Calculated properties

According to vdW-DF3-opt1, Sr6NiPt (P312, no. 149) has a mixing enthalpy with respect to P6322 Sr3Pt and P6322 Sr3Ni of 0.725 meV atom⁻¹.